First-principles data

Substitutional In on the W site (In$_{\mathrm{W}}$) in hexagonal WNbS$_{2}$Te$_{2}$ (space group P-6m2, No. 187) (substituted fraction x = 1/4) was studied in rev-vdW-DF2, where its average DOS within approximately ±0.4 eV of the Fermi level equals 0.699 states/eV per atom.